First-principles data

formula	symmetry	case	method	remark	ΔH_f [eV/atom]	expt.
Li2AgSb	F-43m	-	DFT (PBEsol)	-	-0.48	-
TaNbPd6	P21/m	m/n superlattice, m = 2, n = 2	MACE-MPA-0 (machine-learned potential)	-	-0.45	-
Ba2SnPbO6	P4/mmm	2 + 2 superlattice	DFT (PBEsol)	-	-2.02	-
RbCuC2	P4/mmm	-	r2SCAN meta-GGA	-	0.18	-
wolframite-type InVO4	P2/c	-	DFT (PBEsol)	-	-2.08	-
Mg2Rh2Ga3	C2/m	-	PET-OMat-S (machine-learned potential)	-	-0.52	-
SrGa3Al	I4mm	-	MACE-MPA-0 (machine-learned potential)	-	-0.38	-
Pt2Co	I4/mmm	-	r2SCAN meta-GGA	-	-0.16	-
Pb2CdSnSe2S2	P2/m	2 + 2 superlattice	r2SCAN meta-GGA	-	-0.59	-
NdYGa4Sb2	P4/mmm	2 + 2 superlattice	SevenNet-l3i5 (machine-learned potential)	-	-0.51	-
CuAl4	C2/m	-	DFT-LDA	doubtful: it includes the strain energy of another functional's geometry	-0.05	-
SrFeCoP2	I-4m2	-	SOGGA	-	-0.92	-
rock-salt ScN	Fm-3m	-	revTPSS	-	-2.01	formation enthalpy -284.5 kJ/mol, or -1.474 eV/atom (single crystal, 298 K)
ScInNb2O8	P2	m/n superlattice, m = 1, n = 1	HSE06 hybrid DFT	-	-2.71	-
LaCoBi2	P4/nmm	-	r2SCAN meta-GGA	doubtful: it includes the strain energy of another functional's geometry	-0.49	-
AgCuAuI4	I-4	-	HSE06 hybrid DFT	doubtful: it includes the strain energy of another functional's geometry	-0.26	-